When the (110) surface of Ti3Be2 (P4/mbm) is calculated with r2SCAN meta-GGA, the work function Φ is 3.49 eV.
We ran r2SCAN meta-GGA on the (01-12) surface of Ti3O2 (R-3c) and found that its work function Φ is 2.91 eV.
When the (112) surface of LiCu4Au3 (P4/mmm, tetragonal) is calculated with r2SCAN meta-GGA, the work function Φ is 4.60 eV.
When the (210) surface of Zr3GeSi (Cmmm, orthorhombic) is calculated with r2SCAN meta-GGA, the work function Φ is 3.74 eV.
When the (100) surface of Pd5Al2Si (Pbam) is calculated with DFT-LDA, the work function Φ is 4.74 eV.
When the (201) surface of HfZr5C5 (C2/m) is calculated with r2SCAN meta-GGA, the work function Φ is 3.04 eV.
When the (101) surface of Lu2BiO2 (I4/mmm, tetragonal) is calculated with r2SCAN meta-GGA, the work function Φ is 4.08 eV.
We ran r2SCAN meta-GGA on the (104) surface of Sc4RhIn3 (P4/mmm) and found that its work function Φ is 3.94 eV.
When the (212) surface of Pt2CuIn (P4/mmm, tetragonal) is calculated with r2SCAN meta-GGA, the work function Φ is 4.74 eV.
We ran r2SCAN meta-GGA on the (112) surface of Ir3Ge (I4/mcm, tetragonal) and found that its work function Φ is 5.04 eV.
When the (10-10) surface of Nb2CAs MAX phase is calculated with r2SCAN meta-GGA, the work function Φ is 4.30 eV.
When the (011) surface of Ba2Ag5Sn3 (Ibam, orthorhombic) is calculated with r2SCAN+rVV10, the work function Φ is 3.47 eV.